compound  space group  system  functional  remark  result
amorphous In-Ga oxide (In:Ga = 1:5)  -  O atom (neighbours Ga at 1.83 Å (which has 4 O), Ga at 1.86 Å (4 O), In at 2.27 Å (5 O); 3.31 Å from the defect) at an O vacancy (charge 0; the missing O was bonded to 3 Ga; nearest metals Ga at 1.7 Å, Ga at 2.2 Å, Ga at 2.2 Å, Ga at 3.4 Å and Ga at 3.5 Å), 1 eV broadening, energy scale calibrated to ZnO's measured peak  LAK with a full core hole on r2SCAN geometries  such values missed their lab check; a learned potential made the glass; includes a lasting rearrangement of the glass  oxygen K-edge XAS onset (0.25 Mb cross-section threshold) 532.37 eV; O K-edge absorption centroid position in the 528–548 eV window 538.57 eV; oxygen K-edge absorption peak energy (1st of 3 peaks) 534.1 eV; O K-edge absorption peak energy (2nd of 3 peaks) 540.0 eV; O K-edge absorption peak energy (3rd of 3 peaks) 544.8 eV
β-Si3N4(10-10) with 4.5 NH2 and 4.5 NH per nm²  -  gain peak (mostly the N-H stretch of NH bonded to two Si) in the infrared difference spectrum (after less before, reacting groups only, field normal to the surface, 20 cm-1 line width) of the step N-H* + HfCl4 → N-HfCl3* + HCl, 1.3 nm² cell  r2SCAN+rVV10  such values missed their lab check in r2SCAN+rVV10; the product may have lower forms  harm. freq. 3565 cm⁻¹
amorphous InGaZnO4 of low density (4.75 g/cm³)  -  O atom (bonded to 1 In, 1 Ga and 2 Zn; 3.19 Å from the defect) at two interstitial H from a split H2 (charge 0; as one H on metal and a hydroxyl; the metals nearest to either H are In at 1.7 Å, Zn at 2.4 Å, Zn at 2.4 Å, In at 2.8 Å and Zn at 3.4 Å)  DFT (r2SCAN)  not checked against measurements; a learned potential made the glass; the structure isn't a minimum in HSE06; with the core hole its sign may differ  ΔEB(O 1s, initial state) with respect to the pristine-film O average 0.30 eV; initial-state ΔBE(O 1s) vs. the same atom without the defect 0.18 eV
a single Pt adatom on one layer of pseudomorphic Ru on Pt(111)  -  -  transition-state theory on PBEsol  not checked against measurements; the added element's arrangement is assumed  single-path hopping rate in the most favourable direction at 25 °C 3900 s⁻¹; single-path hopping rate in the most favourable direction at 100 °C 230000 s⁻¹; single-path hopping rate in the most favourable direction at 250 °C 2.3e+07 s⁻¹; single-path hopping rate in the most favourable direction at 400 °C 3.1e+08 s⁻¹
OH-terminated α-cristobalite SiO2(101) with 4.9 single Si-OH groups per nm²  -  band of the Si-O stretch of OH bonded to Si (mixed with the bend of OH bonded to Si; motion of the slab's own bonds; the lower in wavenumber of 2 such; one mode per cell) at the reacting site before the step O-MoOCl3* + H → O-MoOCl2* + HCl (earlier: MoOCl4 binds at O-H and loses Cl as HCl), 1.6 nm² per periodic cell  r2SCAN+rVV10  not checked against measurements; less sure, as it couples to atoms that were held  per-cell infrared absorption intensity for light polarized normal to the surface 8.9 km/mol
Sn-substituted GaAs (F-43m, 3.12% Sn occupancy on the As site, 6.9×10²⁰ cm⁻³)  -  periodic dopants in charge state q = 0, undoped lattice parameters from r2SCAN, w/o SOC  TASK on r2SCAN geometries  the same calculation in HSE06 missed its lab check; the mass is rough, as the band is strongly mixed  optical m* for p-type carriers 0.396 m_e; unscreened Drude plasma energy 1.55 eV
zincblende boron nitride  -  interstitial Fe atom (Fe_i), defect charge -1, spin magnetic moment 1 μB  hybrid DFT (HSE06)  from a small supercell, whose images affect the defect strongly  d(Fe–N) for the 2nd–3rd nearest N atoms 1.85 angstrom; k_stretch(Fe–N) for the 2nd–3rd closest N atoms to Fe 19.5 eV/Å²; Fe–N distance (4th nearest N atom) 1.92 angstrom; bond-stretching force constant k between Fe and its 4th closest N atom 15.4 eV/Å²
H interstitial in amorphous SnO2  -  average over sites  HSE06 (relaxed in HSE06)  a learned potential made the glass; not checked against measurements; the RPA puts such levels lower in energy; some of its traps are shallow in r2SCAN, and may ionise in a larger cell  (−1/+1) CTL below the CBM -0.78 eV; (+1/-1) charge transition level below the conduction band minimum, after any downhill hop in each charge state -0.79 eV
thermal ALD of TiSi2 on Si/Ti-terminated C54-TiSi2(131) (axes a < b < c) from Ti(C6H6)2, then SiH3CH3  -  doses: 10 Pa for 2 s then 100 Pa for 10 s, with 5 s purges  a mean-field microkinetic model on optB88-vdW//rev-vdW-DF2 (worse than guessing on published processes)  this model missed its lab check; the model has no sink for the precursor's carbon, so any that stays limits growth; saturation is unsure, as dense layers rebuild the surface; no growth of TiSi2, with solid SiC favoured; that may be false, as this functional puts deposition too far uphill  net Si growth per cycle at 100 °C 0.00 atoms/nm²; net Ti growth per cycle at 100 °C 0.00 atoms/nm²; net Si growth per cycle at 200 °C 0.00 atoms/nm²; net Ti growth per cycle at 200 °C 0.00 atoms/nm²; net Si growth per cycle at 300 °C 0.00 atoms/nm²; net Ti growth per cycle at 300 °C 0.00 atoms/nm²
silicon carbodiimide nitride  Aea2  interstitial Cr atom (Cr_i)  DFT (r2SCAN)  -  Bader charge of the Cr atom in charge state -4 1.33 e
cubic indium(III) oxide  -  Cr-for-In substitution (Cr_In), charge +2, spin 1/2, on the In site with 6 O at a mean 2.19 Å, about C2 symmetry, nucleus: O with 1 Cr at 1.82 Å and 3 In at 2.32 to 2.36 Å, 1.82 Å from the atom with the most spin, mean of 2 alike  hybrid DFT (HSE06)  -  oxygen-17 hyperfine interaction tensor eigenvalue closest to zero 8.12 MHz; ¹⁷O A-tensor eigenvalue of intermediate magnitude 9.55 MHz; largest-magnitude principal value of the ¹⁷O hyperfine tensor -18.0 MHz; core spin-polarisation contribution to A_iso(¹⁷O) 0.89 MHz
reaction HF* → F* + H* on Si-terminated Mo3Si(110) precovered with 17.7 F per nm²  -  slab cell with a surface area of 1.35 nm²  harmonic transition-state theory on optB88-vdW//rev-vdW-DF2  the same calculation in rev-vdW-DF2 missed its lab check on clean surfaces' barriers; the surface itself rearranges; the layer rearranges into a higher form than its reference, and a lower one may exist; the barrier may be too high, as the path starts above the reactants' lowest state  log10(k_rev/s⁻¹) at 300 °C, per site at unit coverages -2.1
tantalum hemicarbide  P-3m1  vacancy-mediated Os diffusion, substitutional on the Ta site, paired with V_Ta  PBEsol on r2SCAN geometries  the same calculation in r2SCAN missed its lab check  activation energy of diffusion at a fixed vacancy concentration 2.87 eV
substitutional Hf on the Si site near the interface of orthorhombic Hf0.5Zr0.5O2(100) on amorphous SiO2  -  1.2 Å from interface 2 in a-SiO2, coordinated by 4 O  DFT (r2SCAN)  one site in one model; its rebonding leaves an atom further out short of a bond; involves a charge at which the stack's own anions bond to each other; the same calculation in HSE06 missed its lab check  E(+2/0) − Ev, orthorhombic Hf0.5Zr0.5O2 0.34 eV
monoclinic (P21/c) Hf0.75Zr0.25O2 with Sr on 3.12% of the cation sites and compensating vacancies on 1.56% of the O sites  -  stress-free, one quasi-random Hf23Zr8SrO63 cell  DFT-PBEsol  not checked against measurements  energy difference from the polar Pca2_1 phase, E − E(Pca2_1) -44.3 meV per formula unit
hydroxylated α-Al2O3(0001), with 15.3 bridging OH per nm²  -  reaction O-H* + O-SiH3* → (O)2SiH2* + H2 (later ligand exchange; following O-H* + SiH3(NiPr2) → O-SiH3* + HNiPr2; the grafted Si is bonded to one O of the surface), 1.37 nm² cell  HSE06-D3(BJ)//r2SCAN+rVV10  not checked against measurements  reaction energy including product desorption, at the best site found -0.28 eV